Zn₅MgO₆ [C2/m, monoclinic], neutral Mg-on-Zn antisite (site 1 of 3), 36-site supercell, all Δμ = 0 relative to the elemental phases | DFT-r2SCAN | defect formation energy: -2.90 eV
Al₄AgNi₂Co [P4/mmm, tetragonal], neutral vacancy on the Co sublattice, 32-site supercell, all Δμ = 0 relative to the elemental phases | BEEF-vdW (remark: doubtful: it includes the strain energy of another functional's geometry) | defect formation energy: 0.66 eV
NiPd₂Se₄ [Imma, orthorhombic], neutral Ni-on-Se antisite (next to 2 Ni and 2 Pd), 28-site supercell, all Δμ = 0 relative to the elemental phases | r2SCAN+rVV10 | defect formation energy: 2.38 eV
ordered Mg₀.₃₇₅Zn₀.₆₂₅S [P3m1, trigonal], neutral vacancy on the Zn sublattice (site 3 of 5), 48-site supercell, all Δμ = 0 relative to the elemental phases | DFT-r2SCAN | defect formation energy: 4.90 eV
Ac₂PH₂Br [P3̄m1, trigonal], neutral vacancy on the Ac sublattice, 24-site supercell, all Δμ = 0 relative to the elemental phases | optB88-vdW (remark: doubtful: it includes the strain energy of another functional's geometry) | defect formation energy: 7.28 eV
Sn₃Te₄ [R3̄m, rhombohedral], neutral Te-on-Sn antisite (site 2 of 2), in the tin-rich limit, using a cell of 28 atoms | MACE-MPA-0 (machine-learned potential) (remark: doubtful: it includes the strain energy of another functional's geometry) | defect formation energy: 1.14 eV
RhNb₂S₆, neutral vacancy on the Rh sublattice in a sheet, 45-site supercell, all Δμ = 0 relative to the elemental phases | mBEEF (remark: doubtful: it includes the strain energy of another functional's geometry) | defect formation energy: 3.11 eV
Al₃RhIr₂Zr₃ [P31m, trigonal], neutral Al-on-Zr antisite, 27-site supercell, all Δμ = 0 relative to the elemental phases | DFT-HSE06 (remark: doubtful: it includes the strain energy of another functional's geometry) | defect formation energy: 1.05 eV